Simulation summary

At the GW (G₀W₀@PBE) level, MgLaScO4 (I4mm) (at 8 GPa) shows a theoretical smallest direct gap of 4.521 eV.
At the GGA-PBE level, rhombohedral ordered GeSe0.5Te0.5 (R-3m) (under 1.5 GPa pressure) shows a theoretical smallest direct gap of 0.225 eV.